Computed values

1. reaction Ir(CH2CHCHCH2)(Cp)* → Ir(CH2CHCHCH2)* + (Cp)* on Ir(100): RPBE//rev-vdW-DF2 (remark: this method puts whole depositions too far uphill) energy change of the surface reaction, each species adsorbed on its own -3.63 eV
2. the reaction H2* → 2 H* on Mo(110) precovered with 2.3 acac per nm², 1.75 nm² cell, acac: acetylacetonate: optB88-vdW//rev-vdW-DF2 (remark: not checked against measurements; the layer has a lower arrangement that the search missed) energy change of the surface reaction, each species adsorbed on its own -0.80 eV
3. surface reaction RhCl(CO)(ads) → RhCl(ads) + CO(ads) on Rh(211) at an initial CO coverage of 5.6 nm⁻², in-plane cell area 1.07 nm²: r2SCAN+rVV10//rev-vdW-DF2 (remark: this method puts whole depositions too far uphill; an adsorbed state may be short-lived; the slab's lower magnetic state isn't used) energy change of the surface reaction, each species adsorbed on its own -0.01 eV
4. Co(CO)₃(NO) + O → Co(CO)₂(NO) + CO₂ reaction with all species adsorbed on Co(0001): r2SCAN+rVV10//rev-vdW-DF2 (remark: this method puts whole depositions too far uphill; a ligand is bound by another atom than usual) energy change of the surface reaction, each species adsorbed on its own 0.79 eV
5. reaction H2* → 2 H* on Al-terminated Al3Ti(110) precovered with 8.6 CH3 per nm², in-plane cell area 1.4 nm²: RPBE//rev-vdW-DF2 (remark: not checked against measurements; the surface itself rearranges; the layer rearranges into a lower form than its reference; the layer has a lower arrangement that the search missed; the layer is metastable) energy change of the surface reaction, each species adsorbed on its own -0.21 eV
6. Al(Me-amd)Cl₂* → Al(Me-amd)Cl* + Cl* on the Al/Ru-terminated RuAl(110) surface, Me-amd: N,N'-dimethylacetamidinate: r2SCAN+rVV10//rev-vdW-DF2 (remark: this method puts whole depositions too far uphill; the slab's lower magnetic state isn't used) energy change of the surface reaction, each species adsorbed on its own 0.00 eV
7. clean bixbyite In₂O₃(111) surface, etch step *OH + *OH → *O + H2O(g) (H2O forming from OH and a neighbouring OH; once the site has reacted with 2 HBr), simulation cell of 1.78 nm²: rev-vdW-DF2//r2SCAN+rVV10 (remark: not checked against measurements; the initial surface may have a lower form) net energy change of the reaction ending in isolated products 2.46 eV
8. SiH₂Cl₂* dissociation to SiH₂Cl* + Cl* on the (101̄2) face of Si-terminated NbSi₂ carrying 3.9 N(CH₃)₂ per nm², in-plane cell area 1.53 nm²: r2SCAN+rVV10//rev-vdW-DF2 (remark: not checked against measurements; an adsorbed state may be short-lived; it may split as it lands; the surface itself rearranges) energy change of the surface reaction, each species adsorbed on its own -1.00 eV